Computed values

We ran rev-vdW-DF2 on AlCpI2 adsorbed on Al-terminated Al3Ti(110) (remark: some starts fell apart, so it may be short-lived) and found that its minimum adsorbate–surface Al–Ti distance is 2.64 Å, its minimum Al(ads)-Al(surf) bond distance is 2.86 Å, its minimum adsorbate–surface I–Al distance is 2.79 Å, its Al–C bond length in the adsorbate is 2.14 Å, its longest C–C bond in the adsorbed species is 1.44 Å and its maximum Al–I bond distance in the adsorbate is 2.97 Å.

When Al(CH3CH(CH2)CH3)(N(CH3)2) adsorbed on Al-terminated γ-TiAl(110) is calculated with rev-vdW-DF2, the minimum adsorbate–surface Al–Ti distance is 2.71 Å, the minimum Al(ads)-Al(surf) bond distance is 2.79 Å, the minimum adsorbate–surface N–Al distance is 2.00 Å, the Al–C bond length in the adsorbate is 2.00 Å, the longest C–C bond in the adsorbed species is 1.54 Å and the Al–N bond length in the adsorbate is 2.01 Å.